With r²SCAN+rVV10, we obtain for GeTe in Pmmn (remark: has imaginary modes; may be too low, without LO-TO splitting) a highest phonon frequency of 175 cm-1.
Calculations on ScTaP in Pnma with r²SCAN yield a rms displacement along one axis at 0 K (Sc) of 0.042 Å, a rms displacement along one axis at 0 K (Ta) of 0.026 Å and a rms displacement along one axis at 0 K (P) of 0.044 Å.
Calculations on the calcium gold fluoride CaAu2F8 in I422 with r²SCAN yield a vibrational free energy (50 K) of 50 meV/atom, a vibrational free energy (100 K) of 47 meV/atom, a vibrational free energy (200 K) of 32 meV/atom, a vibrational free energy (298 K) of 9 meV/atom, a vibrational free energy (600 K) of -103 meV/atom and a vibrational free energy (1000 K) of -308 meV/atom.
With r²SCAN, we obtain for Nb2O5 in P212121 (remark: signs depend on the cell's orientation) a Pockels coefficient (r52) of 3.56 pm/V, a Pockels coefficient (r41) of 2.40 pm/V and a Pockels coefficient (r63) of 1.33 pm/V.